DFT results

PET-MAD-S 1.6+D3(BJ) (machine-learned potential) gives Al4As3P in P-43m, No. 215 a bulk modulus of 72 GPa.
GGA-PBEsol predicts that GaAl5P3As3 in P3m1 has a bulk modulus of 79 GPa.
Stillinger-Weber (force field) gives ZnCd4S4Se in Cm, No. 8 a bulk modulus of 63 GPa.
PET-OMAD-S (machine-learned potential) predicts that Sn2GeSi7 in Cm, No. 8 has a bulk modulus of 72 GPa.
DFT-LDA gives Pb6SSe5 in C2/m a bulk modulus of 60 GPa.
MACE-MPA-0+D3(BJ) (machine-learned potential) predicts that ZrPbGeSiO8 in I-4, No. 82 has a bulk modulus of 183 GPa.
GGA-PBEsol predicts that InAlSb2 in I-42d, No. 122 has a bulk modulus of 48 GPa.
GGA-PBEsol gives BeFeNiSi in F-43m, No. 216 a bulk modulus of 233 GPa.
PET-MAD-S 1.6 (machine-learned potential) gives RuPt4 in I4/mmm, No. 139 a bulk modulus of 232 GPa.
GGA-PBEsol predicts that In3Al3Sb2PAs3 in P31m, No. 157 has a bulk modulus of 59 GPa.
GGA-PBE gives GaAl4As4Sb in R3m, No. 160 a bulk modulus of 61 GPa.
PET-OMat-S+D3(BJ) (machine-learned potential) gives Bi2InSbTe3Se3 in Cm, No. 8 a bulk modulus of 37 GPa.
PET-OMat-S (machine-learned potential) predicts that Ga6AsP2Sb3 in P31m has a bulk modulus of 54 GPa.
PET-OMat-S+D3(BJ) (machine-learned potential) predicts that Ge3SnSi2N8 in Pm, No. 6 has a bulk modulus of 142 GPa.
PET-OMat-S+D3(BJ) (machine-learned potential) predicts that BiInS3 in Cm, No. 8 has a bulk modulus of 38 GPa.
MACE-MPA-0 (machine-learned potential) predicts that WMoSi4 in C2/m, No. 12 has a bulk modulus of 278 GPa.